Computed values

According to r²SCAN+rVV10, a Ta atom (bonded to 5 I, and to O of the surface) of intact adsorbed TaI5 on (101) surface of α-cristobalite SiO2 with a single-silanol density of 4.9 nm⁻² (surface coverage 0.61 nm⁻²) has a min. Ta-I bond distance of 2.63 Å, a longest Ta-I bond distance of 2.80 Å, a Ta–O bond length to the surface of 2.30 Å and a z coordinate relative to the highest non-hydrogen atom of the slab without adsorbate of 2.2 Å.

At the GGA-PBEsol level, adsorbed Pt cluster of size n = 4 on Rh(111) (most stable structure that is 3D or stands on the surface) shows a smallest Pt-Pt separation within the cluster of 2.55 Å, a nearest-neighbour distance to surface Rh of 2.53 Å, a sum of the Bader charges of the cluster atoms of -0.40 e, a ms of the cluster (Hirshfeld, net) of 0.0 μ_B and an adhesion energy relative to the free cluster frozen in its supported geometry (positive = bound) of 9.85 eV.